{"compound": "K16Bi7InCl40", "space_group": "Cm", "method": "HSEsol", "magnetic moment [Bohr magnetons per atom]": 0.00}
{"compound": "AgCdInS3", "space_group": "Pna2_1, no. 33", "method": "DFT-r2SCAN", "magnetic moment [Bohr magnetons per atom]": 0.00}
{"compound": "Ba5P4", "space_group": "Pnma, no. 62", "method": "r²SCAN+rVV10", "magnetic moment [Bohr magnetons per atom]": 0.00}
{"compound": "V6IrSi", "space_group": "F4_132, no. 210", "method": "DFT-r2SCAN", "magnetic moment [Bohr magnetons per atom]": 0.00}